Calculations on tantalum digermanide (Fddd) with PBE yield a N(E) within ~0.2 eV of E_F of 0.389 states/eV per atom.
With PBEsol, we obtain for a (100)-oriented surface of ordered In0.2Ga0.8 (P4/nbm) (t_film = 11.4 Å) a calculated E_gap of 0.00 eV.